First-principles data

r²SCAN gives K_Sr in SrLaPd2As2 (space group P-3m1) (1 in 4) (remark: doubtful) a density of states within about 0.4 eV of the Fermi energy of 0.325 states/eV per atom.

GGA-PBEsol predicts that the (100) surface of Ti2Ru (space group I4/mmm) (4.6 Å film) has a surface energy σ of 2.9 J/m².

r²SCAN gives SnGeSi12 (space group R3m) an a-axis lattice constant of 3.915 Å and a c-axis lattice parameter of 67.25 Å.

PET-OMat-S (machine-learned potential) gives V_Cd^{0} (site 2 of 4) in Cd2ZnSSe2 (space group Pm) (48-atom cell, from the pure elements) a formation energy E_f of 2.4 eV.

r2SCAN+D4 gives the (010) surface of CsRbHOCl (space group Cm) (10.8 Å film) a calculated minimum vertical band gap of 2.622 eV.

GGA-PBEsol gives Ba2Cu2CoO2Se2 (space group I4/mmm) a magnetic moment per atom of 0.2 μB per atom.

r²SCAN predicts that the (001) surface of Sc2W2C3 (space group C2/m) (10.3 Å film) has a surface energy σ of 2.3 J/m².

r²SCAN gives NbCo4Al (space group F-43m) an a-axis lattice constant of 6.689 Å.

MS1 predicts that the (110) surface of MgHfIr2 (space group Fm-3m) (8.9 Å film) has a work function Φ of 4.5 eV.

r2SCAN+SOC gives V_Lu^{0} in Cs2Lu2Bi2S (space group I4/mmm) (35-atom cell, from the pure elements) (remark: doubtful: it includes the strain energy of another functional's geometry) a formation energy E_f of 2.9 eV.

SCAN+rVV10 gives an isolated sheet of γ-InSe (space group R3m) (3 layers) an average electron effective mass of 0.16 m_e.

r2SCAN+SOC gives the (11-20) surface of Ba2AgSi (space group R3m) (6.8 Å film) a calculated energy gap of 0.0 eV.

PET-OMat-S (machine-learned potential) predicts that Hf2FeCu (space group Fm-3m) has a VRH shear modulus G of 44.20 GPa, a VRH Young's modulus of 120.3 GPa, an elastic stiffness c11 of 192.6 GPa, an elastic stiffness c12 of 119.3 GPa, an elastic stiffness c44 of 50.12 GPa and a Poisson's ratio νH in the Hill approximation of 0.360.

rVV10 gives PdCoSb4 (space group P2_1/c) an average volume per atom of 23 Å³/atom.

HSE06 gives a neutral N interstitial in Y3TiGa12 (space group P4/mmm) (32-atom cell, from the pure elements) (remark: doubtful: it includes the strain energy of another functional's geometry) a formation energy E_f of 0.8 eV.

rev-vdW-DF2 predicts that Ba3Sc2BiO9 (space group P-3m1) has a density of states within about 0.4 eV of the Fermi energy of 0.564 states/eV per atom.